Task: estimate the rev-vdW-DF2 result for Mo(CH2CHCH2)Cp(CO)2 adsorbed on Mo(110) precovered with 9.1 NH per nm² (slab cell with a surface area of 1.75 nm²) (remark: the layer has a lower arrangement that the search missed).
Answer: shortest Mo_ads–Mo_surf distance 2.73 angstrom, closest C(ads)–Mo(surf) contact 2.07 angstrom, closest H(ads)–Mo(surf) contact 2.16 angstrom, closest O(ads)–Mo(surf) contact 2.07 angstrom, longest Mo-C bond length in the adsorbate 2.45 angstrom and d_max(C-C) within the adsorbate 1.54 angstrom